Simulation summary

When Sn on Hf's site next to interstitial N in monoclinic HfO2 (P21/c) is calculated with HSE (remark: Sn_Hf–N_i(+5) may not be converged), the metastable (4+/5+) CTL above the VBM is 0.34 eV and the metastable (4+/5+) CTL below the CBM is 5.34 eV.